Relaxed structures from a DFT study of Al(C2H5)3 adsorbed on Al/Ni-terminated NiAl(110) precovered with 2.4 dmap per nm²

They can include metastable forms and reference structures, such as a clean host or a free molecule. Learned potentials proposed many of the starting structures, and made any amorphous part.

A slab (Al57C26H63N4Ni56O4), relaxed in rev-vdW-DF2 with the first 56 atoms held:
210
Lattice="14.112 0 0 -4.704 11.6418 0 0 0 27.5" pbc="T T F"
Ni 0 0 6
Ni 7.056 0 6
Al 4.704 0.832 6
Al 11.76 0.832 6
Ni 2.352 1.663 6
Ni 9.408 1.663 6
Al 0 2.495 6
Al 7.056 2.495 6
Ni 4.704 3.326 6
Ni 11.76 3.326 6
Al 2.352 4.158 6
Al 9.408 4.158 6
Ni 0 4.989 6
Ni 7.056 4.989 6
Al -2.352 5.821 6
Al 4.704 5.821 6
Ni 2.352 6.652 6
Ni 9.408 6.652 6
Al 0 7.484 6
Al 7.056 7.484 6
Ni -2.352 8.316 6
Ni 4.704 8.316 6
Al 2.352 9.147 6
Al 9.408 9.147 6
Ni 0 9.979 6
Ni 7.056 9.979 6
Al -2.352 10.81 6
Al 4.704 10.81 6
Ni 3.528 0 8.037
Ni 10.584 0 8.037
Al 1.176 0.832 8.037
Al 8.232 0.832 8.037
Ni 5.88 1.663 8.037
Ni 12.936 1.663 8.037
Al 3.528 2.495 8.037
Al 10.584 2.495 8.037
Ni 1.176 3.326 8.037
Ni 8.232 3.326 8.037
Al -1.176 4.158 8.037
Al 5.88 4.158 8.037
Ni 3.528 4.989 8.037
Ni 10.584 4.989 8.037
Al 1.176 5.821 8.037
Al 8.232 5.821 8.037
Ni -1.176 6.652 8.037
Ni 5.88 6.652 8.037
Al 3.528 7.484 8.037
Al 10.584 7.484 8.037
Ni 1.176 8.316 8.037
Ni 8.232 8.316 8.037
Al -1.176 9.147 8.037
Al 5.88 9.147 8.037
Ni -3.528 9.979 8.037
Ni 3.528 9.979 8.037
Al 1.176 10.81 8.037
Al 8.232 10.81 8.037
Al 4.713 0.834 10.047
Al 11.787 0.846 10.005
Ni 9.412 1.646 10.03
Al 0.011 2.494 10.042
Ni 11.762 3.328 10.015
Al 9.409 4.165 10.044
Al 4.701 5.808 10.04
Al 11.738 5.808 10.033
Ni 2.313 6.641 10.047
Ni 9.394 6.647 10.035
Al 7.066 7.475 10.037
Al 9.397 9.145 10.037
Ni 7.031 9.979 10.041
Al -2.364 10.833 10.048
Ni 0.019 0.009 10.068
Ni 7.098 0.011 10.06
Ni 2.365 1.667 10.117
Al 7.063 2.506 10.05
Ni 4.686 3.312 10.07
Al 2.339 4.145 10.056
Ni 0.003 5.006 10.061
Al -0.006 7.486 10.083
Ni -2.331 8.324 10.075
Ni 4.709 8.341 10.092
Al 2.359 9.152 10.078
Ni -0.017 9.961 10.085
Al 4.701 10.805 10.093
Ni 7.07 4.999 10.165
Ni 10.662 0.108 11.899
Ni 5.893 1.713 11.948
Ni 8.29 3.308 11.933
Ni 3.525 4.922 11.945
Ni -1.253 6.543 11.937
Ni 5.881 6.693 11.906
Ni 3.511 0.041 11.957
Ni 12.959 1.663 11.95
Ni 1.168 3.273 11.969
Ni 10.531 4.989 11.987
Ni 1.258 8.277 11.997
Ni 8.213 8.273 11.965
Ni -3.561 9.988 11.955
Ni 3.496 10.011 12.04
Al 10.61 2.528 12.137
Al -1.191 4.117 12.126
Al 3.518 7.391 12.1
Al 10.558 7.482 12.081
Al 8.214 10.783 12.107
Al 1.174 10.875 12.089
Al -1.266 9.265 12.194
Al 5.892 4.167 12.278
Al 1.175 5.736 12.343
Al 5.934 9.116 12.253
Al 8.239 0.865 12.373
Al 1.146 0.803 12.476
Al 3.535 2.481 12.614
Al 8.283 5.856 12.671
O -0.33 8.306 13.438
O 6.898 4.97 13.733
O 4.833 9.446 13.692
H 5.758 11.192 14.285
O 3.495 2.528 14.406
H 12.875 0.185 14.673
N 8.244 0.723 14.684
H 9.03 2.658 14.736
N 0.943 5.964 14.7
H 8.781 8.412 14.738
H 9.876 10.223 14.654
C 5.121 10.39 14.725
H 6.143 0.448 14.766
H 13.245 1.914 14.796
H 6.669 2.133 14.753
H 2.24 4.281 14.799
H -1.158 5.704 14.8
H 3.027 5.857 14.821
H 1.885 7.824 14.755
H 10.433 7.766 14.809
N 0.824 0.637 14.857
H -0.196 4.209 14.903
H 10.759 5.369 14.902
C -0.203 8.233 14.85
H 2.996 10.35 14.906
H 10.247 1.391 14.962
N 8.897 6.332 15.005
H -2.565 10.63 15.047
H 3.484 0.579 15.069
C 6.908 1.136 15.149
H -0.698 10.326 15.119
C 13.523 0.919 15.173
C 9.22 1.688 15.216
H 4.791 4.228 15.234
C 6.824 4.988 15.17
C -0.238 5.265 15.207
C 2.16 5.3 15.193
C 0.985 7.354 15.194
C 9.424 7.678 15.243
H -1.143 7.801 15.249
H 1.029 9.969 15.23
C 3.817 11.01 15.223
H 4.951 6.007 15.344
H 6.996 7.1 15.336
C -3.607 10.89 15.257
C 3.16 1.589 15.392
H 6.835 9.298 15.449
H 1.263 2.584 15.489
H 7.309 4.067 15.547
H 9.436 4.342 15.476
C 9.854 5.35 15.528
C 0.029 9.596 15.491
C 7.581 6.217 15.639
C 1.645 1.568 15.665
C 5.391 5.048 15.655
C 5.896 9.709 15.845
H 13.361 0.863 16.268
H 6.886 1.146 16.257
H 9.12 1.775 16.316
H -0.264 5.314 16.324
H 2.172 5.29 16.301
H 1.108 7.335 16.298
H 9.482 7.891 16.331
H 5.308 8.883 16.279
H -3.82 10.748 16.338
H 3.805 11.075 16.331
H 4.938 2.094 16.537
H 10.111 5.578 16.582
H -0.052 9.535 16.588
H 6.141 10.428 16.645
H 1.46 1.325 16.734
C 3.866 1.94 16.706
H 11.971 3.387 16.724
H 7.668 6.219 16.747
H 5.358 4.981 16.755
H 3.454 2.871 17.128
H -2.106 7.754 17.321
H 3.737 1.137 17.45
C 11.903 3.081 17.781
H 11 2.454 17.876
H 12.769 2.43 17.979
H 1.29 3.751 18.119
H 2.58 5.967 18.426
H 0.228 7.779 18.426
C -1.947 7.982 18.388
H 11.014 4.939 18.501
H -1.948 9.081 18.485
C 11.881 4.295 18.725
Al -0.566 5.363 18.802
C -0.657 7.339 18.922
H -2.835 7.609 18.923
C 1.151 4.398 19.006
C 2.41 5.247 19.243
H 3.323 4.634 19.326
H 1.022 3.681 19.84
H 11.71 3.941 19.762
H -0.526 7.603 19.99
H 2.331 5.838 20.169

A slab (Al57C26H63N4Ni56O4), relaxed in rev-vdW-DF2 with the first 56 atoms held:
210
Lattice="14.112 0 0 -4.704 11.6418 0 0 0 27.5" pbc="T T F"
Ni 0 0 6
Ni 7.056 0 6
Al 4.704 0.832 6
Al 11.76 0.832 6
Ni 2.352 1.663 6
Ni 9.408 1.663 6
Al 0 2.495 6
Al 7.056 2.495 6
Ni 4.704 3.326 6
Ni 11.76 3.326 6
Al 2.352 4.158 6
Al 9.408 4.158 6
Ni 0 4.989 6
Ni 7.056 4.989 6
Al -2.352 5.821 6
Al 4.704 5.821 6
Ni 2.352 6.652 6
Ni 9.408 6.652 6
Al 0 7.484 6
Al 7.056 7.484 6
Ni -2.352 8.316 6
Ni 4.704 8.316 6
Al 2.352 9.147 6
Al 9.408 9.147 6
Ni 0 9.979 6
Ni 7.056 9.979 6
Al -2.352 10.81 6
Al 4.704 10.81 6
Ni 3.528 0 8.037
Ni 10.584 0 8.037
Al 1.176 0.832 8.037
Al 8.232 0.832 8.037
Ni 5.88 1.663 8.037
Ni 12.936 1.663 8.037
Al 3.528 2.495 8.037
Al 10.584 2.495 8.037
Ni 1.176 3.326 8.037
Ni 8.232 3.326 8.037
Al -1.176 4.158 8.037
Al 5.88 4.158 8.037
Ni 3.528 4.989 8.037
Ni 10.584 4.989 8.037
Al 1.176 5.821 8.037
Al 8.232 5.821 8.037
Ni -1.176 6.652 8.037
Ni 5.88 6.652 8.037
Al 3.528 7.484 8.037
Al 10.584 7.484 8.037
Ni 1.176 8.316 8.037
Ni 8.232 8.316 8.037
Al -1.176 9.147 8.037
Al 5.88 9.147 8.037
Ni -3.528 9.979 8.037
Ni 3.528 9.979 8.037
Al 1.176 10.81 8.037
Al 8.232 10.81 8.037
Ni 9.435 1.652 10.041
Al 7.081 2.501 10.016
Al 9.403 4.149 10.041
Ni 7.055 4.979 10.023
Al 4.735 5.832 10.007
Al 11.744 5.814 10.034
Ni 9.389 6.665 10.026
Al 0.003 7.474 10.043
Ni -2.36 8.327 10.014
Al 2.33 9.122 10.03
Ni -0.011 9.966 10.043
Ni -4.692 11.64 10.027
Ni 2.373 11.621 9.986
Al 4.709 0.829 10.059
Al 11.77 0.826 10.086
Ni 2.354 1.674 10.074
Al 0.001 2.499 10.068
Ni 4.731 3.316 10.113
Ni 11.781 3.34 10.061
Al 2.348 4.153 10.073
Ni 2.352 6.638 10.142
Al 7.038 7.465 10.085
Ni 4.71 8.338 10.094
Al 9.409 9.153 10.056
Ni 7.038 9.956 10.133
Al -2.361 10.805 10.063
Al 4.736 10.817 10.093
Ni -0.015 4.976 10.177
Ni 6.01 1.673 11.893
Ni 3.666 4.986 11.864
Ni 10.533 5.011 11.941
Ni -1.215 6.669 11.898
Ni 3.448 9.938 11.89
Ni 12.95 1.729 12.001
Ni 1.248 3.197 11.999
Ni 8.193 3.326 11.967
Ni 5.85 6.513 12.035
Ni 8.233 8.318 11.965
Ni 1.073 8.409 11.973
Ni -1.181 11.619 11.966
Ni 10.621 0.046 12.081
Al 8.243 0.82 12.13
Al 10.585 2.505 12.121
Al 8.207 5.817 12.145
Ni -3.529 9.942 12.06
Al 8.305 10.846 12.124
Al 1.165 10.872 12.126
Al 1.183 0.778 12.176
Al 3.556 7.445 12.213
Al 10.574 7.478 12.154
Al -1.231 9.146 12.203
Al 3.599 2.436 12.261
Al 1.193 5.858 12.282
Al 5.884 9.032 12.307
Al -1.277 4.251 12.563
Al 5.905 4.082 12.873
O 0.535 4.529 13.494
O 2.117 7.114 13.504
O 5.731 10.207 13.697
O 4.52 2.984 13.835
H 1.635 9.369 14.409
H 8.629 3.537 14.463
H 5.829 1.568 14.56
H -0.841 6.418 14.645
H 10.26 4.593 14.676
H 7.534 10.214 14.744
H 1.257 0.487 14.786
N -1.775 4.506 14.76
H 8.527 8.306 14.808
H -0.901 8.532 14.802
H 3.338 9.193 14.847
Al -3.361 9.579 14.754
H 3.431 0.769 14.913
H 10.92 2.948 14.928
H 2.702 3.703 14.873
C 0.631 4.303 14.933
H -2.583 6.449 14.887
C 2.156 7.385 14.947
C 6.442 10.212 14.945
H 7.723 2.126 15.014
C 5.028 2.22 14.965
H 1.542 2.366 14.975
H -0.779 2.682 15.002
H 9.764 7.103 14.971
H 11.259 0.695 15.104
N 6.686 3.975 15.133
H 7.737 5.811 15.113
H 4.248 6.942 15.124
H 6.348 8.075 15.105
C 2.306 8.889 15.146
C 7.924 3.184 15.227
C 11.031 4.01 15.196
H 3.213 5.513 15.165
C -1.668 5.92 15.167
H -0.887 10.22 15.236
H 9.065 11.559 15.207
C 1.753 3.388 15.314
C 9.476 8.106 15.338
C -0.696 3.722 15.365
H 0.776 5.285 15.401
H 1.175 7.093 15.36
C -1.456 9.286 15.394
C -3.976 11.394 15.424
C 3.296 6.549 15.509
H 6.024 5.925 15.583
H 1.61 11.272 15.582
H 9.713 0.028 15.665
C 4.01 1.34 15.654
C 6.932 5.318 15.678
C 6.105 8.954 15.722
C 6.11 11.514 15.69
C 5.622 3.274 15.875
H 5.034 8.923 15.962
H 4.834 3.995 16.142
H 8.362 3.277 16.241
H 4.532 0.614 16.291
H 3.324 1.901 16.295
H 10.917 4.125 16.291
H -1.528 5.987 16.262
H 1.851 3.384 16.412
H -0.766 3.728 16.471
N 1.911 9.401 16.452
C 2.088 10.841 16.474
H 3.154 11.154 16.462
H 3.329 6.559 16.606
H 12.69 1.458 16.687
H 7.228 5.26 16.744
H 6.688 8.902 16.65
H 6.021 2.834 16.811
C 1.024 0.06 16.899
C 9.235 8.049 16.856
C -1.38 8.892 16.884
H 8.449 7.326 17.142
H -1.884 7.935 17.082
H -2.621 11.537 17.145
N 6.639 11.544 17.059
H 0.796 1.107 17.177
H -0.334 8.8 17.221
H 8.921 9.03 17.251
C 11.919 1.184 17.416
H 10.144 7.763 17.407
H 1.617 11.264 17.376
H 11.158 2 17.461
H -1.872 9.633 17.533
C 2.443 8.764 17.643
H -4.274 11.061 17.57
H 2.053 7.741 17.744
H 3.554 8.721 17.691
H 5.236 10.17 17.839
C 5.667 11.15 18.066
H 9.533 0.241 18.15
H 12.395 1.114 18.406
H 2.094 9.329 18.52
H 6.161 11.088 19.048

A slab (Al57C26H63N4Ni56O4), relaxed in rev-vdW-DF2 with the first 56 atoms held:
210
Lattice="14.112 0 0 -4.704 11.6418 0 0 0 27.5" pbc="T T F"
Ni 0 0 6
Ni 7.056 0 6
Al 4.704 0.832 6
Al 11.76 0.832 6
Ni 2.352 1.663 6
Ni 9.408 1.663 6
Al 0 2.495 6
Al 7.056 2.495 6
Ni 4.704 3.326 6
Ni 11.76 3.326 6
Al 2.352 4.158 6
Al 9.408 4.158 6
Ni 0 4.989 6
Ni 7.056 4.989 6
Al -2.352 5.821 6
Al 4.704 5.821 6
Ni 2.352 6.652 6
Ni 9.408 6.652 6
Al 0 7.484 6
Al 7.056 7.484 6
Ni -2.352 8.316 6
Ni 4.704 8.316 6
Al 2.352 9.147 6
Al 9.408 9.147 6
Ni 0 9.979 6
Ni 7.056 9.979 6
Al -2.352 10.81 6
Al 4.704 10.81 6
Ni 3.528 0 8.037
Ni 10.584 0 8.037
Al 1.176 0.832 8.037
Al 8.232 0.832 8.037
Ni 5.88 1.663 8.037
Ni 12.936 1.663 8.037
Al 3.528 2.495 8.037
Al 10.584 2.495 8.037
Ni 1.176 3.326 8.037
Ni 8.232 3.326 8.037
Al -1.176 4.158 8.037
Al 5.88 4.158 8.037
Ni 3.528 4.989 8.037
Ni 10.584 4.989 8.037
Al 1.176 5.821 8.037
Al 8.232 5.821 8.037
Ni -1.176 6.652 8.037
Ni 5.88 6.652 8.037
Al 3.528 7.484 8.037
Al 10.584 7.484 8.037
Ni 1.176 8.316 8.037
Ni 8.232 8.316 8.037
Al -1.176 9.147 8.037
Al 5.88 9.147 8.037
Ni -3.528 9.979 8.037
Ni 3.528 9.979 8.037
Al 1.176 10.81 8.037
Al 8.232 10.81 8.037
Al 4.712 0.834 10.047
Al 11.787 0.846 10.005
Ni 9.412 1.646 10.03
Al 0.011 2.494 10.042
Ni 11.761 3.328 10.015
Al 9.408 4.165 10.043
Al 4.701 5.809 10.04
Al 11.738 5.808 10.033
Ni 2.313 6.642 10.048
Ni 9.394 6.648 10.035
Al 7.066 7.476 10.037
Al 9.397 9.146 10.037
Ni 7.031 9.979 10.041
Al -2.364 10.833 10.048
Ni 0.019 0.009 10.068
Ni 7.098 0.011 10.059
Ni 2.365 1.667 10.117
Al 7.063 2.506 10.05
Ni 4.686 3.312 10.07
Al 2.339 4.145 10.056
Ni 0.002 5.006 10.061
Al -0.006 7.486 10.083
Ni -2.331 8.324 10.074
Ni 4.709 8.341 10.093
Al 2.359 9.152 10.078
Ni -0.017 9.961 10.085
Al 4.701 10.805 10.093
Ni 7.069 4.999 10.165
Ni 10.662 0.108 11.899
Ni 5.892 1.712 11.948
Ni 8.29 3.309 11.933
Ni 3.524 4.922 11.945
Ni -1.253 6.543 11.936
Ni 5.881 6.694 11.906
Ni 3.511 0.042 11.957
Ni 12.959 1.663 11.95
Ni 1.168 3.273 11.969
Ni 10.531 4.989 11.987
Ni 1.258 8.277 11.998
Ni 8.213 8.273 11.965
Ni -3.561 9.988 11.955
Ni 3.497 10.011 12.041
Al 10.61 2.528 12.137
Al -1.191 4.117 12.126
Al 3.518 7.391 12.101
Al 10.558 7.483 12.082
Al 8.214 10.784 12.106
Al 1.174 10.875 12.089
Al -1.266 9.265 12.194
Al 5.891 4.167 12.277
Al 1.174 5.736 12.343
Al 5.934 9.117 12.253
Al 8.238 0.866 12.373
Al 1.146 0.803 12.477
Al 3.535 2.481 12.614
Al 8.283 5.856 12.671
O -0.327 8.31 13.438
O 6.896 4.971 13.731
O 4.835 9.448 13.694
H 5.756 11.2 14.277
O 3.493 2.53 14.406
H 12.879 0.179 14.673
N 8.244 0.726 14.683
H 9.027 2.662 14.733
N 0.934 5.963 14.704
H 8.78 8.414 14.731
H 9.885 10.221 14.652
C 5.124 10.397 14.723
H 6.142 0.448 14.767
H 13.245 1.91 14.797
H 6.666 2.134 14.753
H 2.228 4.278 14.8
H -1.167 5.709 14.797
H 3.018 5.853 14.83
H 1.882 7.821 14.762
H 10.431 7.766 14.81
N 0.827 0.636 14.859
H -0.21 4.212 14.905
H 10.752 5.366 14.906
C -0.205 8.236 14.851
H 2.999 10.352 14.906
H 10.245 1.397 14.962
N 8.893 6.334 15.003
H 3.488 0.583 15.076
C 6.906 1.138 15.149
H -0.688 10.333 15.111
H -2.558 10.633 15.051
C 13.525 0.915 15.173
C 9.218 1.693 15.215
H 4.783 4.237 15.229
C 6.817 4.994 15.168
C -0.249 5.268 15.208
C 2.148 5.296 15.197
C 0.98 7.353 15.198
C 9.421 7.68 15.241
H -1.147 7.807 15.247
H 1.035 9.964 15.246
C 3.819 11.014 15.223
H 4.945 6.016 15.328
H 6.992 7.107 15.328
C -3.601 10.89 15.258
C 3.16 1.594 15.395
H 6.846 9.315 15.445
H 1.26 2.584 15.493
H 7.299 4.073 15.55
H 9.425 4.345 15.482
C 9.846 5.352 15.532
C 0.029 9.599 15.494
C 5.383 5.059 15.647
C 7.575 6.223 15.635
C 1.645 1.569 15.668
C 5.906 9.724 15.842
H 13.362 0.857 16.268
H 6.885 1.147 16.257
H 9.118 1.781 16.315
H -0.278 5.317 16.325
H 2.159 5.282 16.305
H 1.099 7.334 16.302
H 9.475 7.895 16.328
H 5.323 8.897 16.282
H -3.817 10.746 16.338
H 3.809 11.079 16.331
H 4.936 2.109 16.538
H 10.102 5.583 16.585
H -0.068 9.54 16.59
H 6.15 10.446 16.639
H 1.461 1.323 16.736
C 3.865 1.951 16.708
H 11.956 3.364 16.732
H 5.345 4.998 16.748
H 7.659 6.228 16.743
H 3.449 2.882 17.127
H -2.135 7.734 17.302
H 3.738 1.151 17.455
C 11.894 3.058 17.79
H 10.998 2.42 17.887
H 12.768 2.417 17.986
H 1.275 3.758 18.133
H 2.544 5.986 18.437
H 0.184 7.776 18.433
C -1.992 7.964 18.37
H 10.986 4.907 18.509
H -2.002 9.063 18.465
C 11.86 4.272 18.733
Al -0.597 5.356 18.808
C -0.703 7.331 18.92
H -2.884 7.586 18.894
C 1.128 4.406 19.019
H 3.297 4.663 19.342
C 2.378 5.267 19.256
H 11.693 3.917 19.771
H 1.003 3.689 19.854
H -0.586 7.6 19.989
H 2.292 5.86 20.18
